Computed values

When Ga7AlSb2PAs5 (Pm) is calculated with DFT (r2SCAN) (remark: doubtful: it includes the strain energy of another functional's geometry), the formation energy per atom is -0.40 eV per atom.

We ran DFT (r2SCAN) on Se substituting for Br (3-fold site) in Y2CdP2Br2 (R3m) (12.5% Se) and found that its highest spin moment of any atom is 0.088 μ_B.

When a (100)-oriented surface of rutile TiO2 (P4_2/mnm) (11.5 Å film) is calculated with DFT (r2SCAN), the E_vac − E_CBM is 5.58 eV. Experiment gives TiO2 (rutile, P42/mnm) an electron affinity of 4 eV.

When the (100) surface of rutile VO2 (P42/mnm) (6.9 Å film) is calculated with DFT (PBEsol) (remark: doubtful), the mean NN distance is 1.812 Å, the vertical distance between the film's topmost and bottommost nuclei is 6.541 Å and the separation of the closest pair of atoms is 1.763 Å.

When a neutral vacant N site (next to 1 Al) in GaAlNAs (P3m1) (36-atom cell, from the pure elements) is calculated with PET-OMat-S (machine-learned potential), the formation energy E_f is 2.06 eV.

We ran hybrid DFT (HSE06) on a (010)-oriented surface of ordered Sc0.5Al0.5N (Pmmn) (4.4 Å film) and found that its computed energy gap is 2.77 eV.

When a (110)-oriented surface of MgAgAs-type TiPtGe (6.3 Å film) is calculated with DFT (PBEsol), the workfunction is 4.36 eV.

When Ga4Te2SeS (Pm) is calculated with PBE+D3(BJ), the average spacing between adjacent layers is 8.107 Å.

When a neutral Si interstitial in NiSi3P4 (I-42m) (32-atom cell, from the pure elements) is calculated with DFT (LDA), the formation energy E_f is 3.05 eV.

When a free-standing 2D crystal of ordered W0.5Mo0.5Te2 (C2/m) (2 layers) is calculated with PBE+D3(BJ), the cleaving energy is 0.63 J/m^2.

When a free-standing 2D crystal of NbSTe (R3m) (2 layers) is calculated with PBE+D3(BJ), the cleaving energy is 0.64 J/m^2.

We ran LAK on a neutral vacant Sn site in ordered Sn0.5Ge0.5O2 (Cmmm) (24-atom cell) and found that its computed E_LUMO − E_HOMO is 0.000 eV.

When a neutral vacancy in hcp Ag (36-atom cell, from the pure elements) is calculated with DFT (LDA) (remark: doubtful: it includes the strain energy of another functional's geometry), the formation energy E_f is 1.18 eV. Experiment gives Ag (Fm-3m) a vacancy formation energy of 1.09 eV (near the melting point, equilibrium measurements).

We ran r2SCAN+D4 on a free-standing 2D crystal of ordered In0.5Ga0.5S (P6_3mc) (3 layers) (remark: doubtful) and found that its ionization potential (IP) is 6.61 eV.

When an O-on-P substitution in a sheet of BP (1 in 16) is calculated with DFT (PBEsol) (remark: doubtful), the net magnetic moment of the simulation cell (spin only) is 1 μ_B.

When Pb5S4Se (C2/m) is calculated with DFT (PBEsol), the unit-cell edge length a is 7.269 Å, the unit-cell edge length b is 4.197 Å and the cell parameter along the c axis is 17.30 Å.

We ran PBE+D3 on a Se-on-Sb substitution in Al4P2AsSb (R3m) (1 in 4) (remark: doubtful: it includes the strain energy of another functional's geometry) and found that its energy of substitution is -0.83 eV.

We ran PET-OMat-S (machine-learned potential) on W2MoSi6 (Immm) and found that its incompressibility is 211 GPa.

We ran DFT (LDA) on the (001) surface of AuSn2 (I4/mmm) (6.5 Å film) and found that its computed energy gap is 0.00 eV. When bulk AuSn2 (Pbca) is measured, the band gap is 0 eV (a metal, no gap).

When a free-standing 2D crystal of ordered W0.5Mo0.5Se2 (Pmma) (2 layers) is calculated with DFT (LDA), the harmonic average of the effective mass of holes over crystal directions is 1.393 m_0.

When Y2MgSe4 (Fd-3m) is calculated with PET-OMAD-S (machine-learned potential), the formation energy per atom is -1.70 eV per atom.

We ran DFT (r2SCAN) on a neutral vacant C site in SrC2-II (24-atom cell) and found that its net magnetic moment of the simulation cell (spin only) is 2 μ_B.

We ran hybrid DFT (HSE06) on a (100)-oriented surface of Si3Ge2Sn (Imm2) (8.0 Å film, hydrogen-capped) and found that its ionization potential (IP) is 4.81 eV.

We ran SevenNet-l3i5 (machine-learned potential) on InGaSbP (R3m) and found that its incompressibility is 44 GPa.

We ran DFT (PBEsol) on Ba2N (R-3m) (remark: doubtful) and found that its formation energy per atom is -0.48 eV per atom.

When Ca substituting for Na in NaLaTi2O6 (I-42m) (1 in 4) is calculated with PBEsol+U (remark: doubtful), the net magnetic moment of the simulation cell (spin only) is 0.021 μ_B and the highest spin moment of any atom is 0.003 μ_B.

When Mn2ZnAl (P4/mmm) is calculated with DFT (PBEsol), the incompressibility is 135 GPa.

When a (11-20)-oriented surface of Si3GeSn2 (P3m1) (8.2 Å film, hydrogen-capped) is calculated with DFT (r2SCAN), the computed minimum direct band gap is 1.212 eV.

When a (010)-oriented surface of PtCu5 (Cmmm) (21.5 Å film) is calculated with DFT (PBEsol) (remark: doubtful: the k-mesh, or the interpolation on it, may be too coarse), the near-Fermi-level density of states (DOS, window half-width ≈ 0.2 eV) is 0.352 states/eV per atom.

When an Al-on-Ge substitution in a sheet of GeSe (12.5% Al) is calculated with DFT (PBEsol), the workfunction is 3.56 eV.

We ran DFT (PBEsol) on the (11-20) surface of TaW2C3 (P-6m2) (7.3 Å film) and found that its near-Fermi-level density of states (DOS, window half-width ≈ 0.2 eV) is 0.562 states/eV per atom.

We ran HSE06@PBE on a sheet of W3S5Te (Cm) (1 layer) and found that its computed energy gap is 2.31 eV.